Computed values

crystal  space group  case  theory  result
IrO2  Pbcn  -  r2SCAN  shear modulus 106 GPa; Young's modulus (Y) 280 GPa
SnRu4Ti2Ge  I4_1/amd  -  r2SCAN+rVV10  magnetic moment 0.00 μB/atom
AcCsO2  P4/nmm  (101) surface  r2SCAN+rVV10  surface energy γ 0.48 J/m²
NiSc2Ge6  C2/m  (221) surface, non-spin-polarized  r2SCAN+rVV10  surface energy γ 1.35 J/m²
Zr2Sc3N  P6_3/mmc  -  r2SCAN  volume per atom 19.8 Å³ per atom
Al2GaAg2C  P-3  (0001) surface  RPBE  O adsorption energy (RPBE) 0.13 eV
BaCu3Si4O12  C2/m  -  r2SCAN+U  shear modulus 45 GPa; Young's modulus (Y) 119 GPa
Ta3SnB  Cmcm  -  r2SCAN  shear modulus 88 GPa; Young's modulus (Y) 223 GPa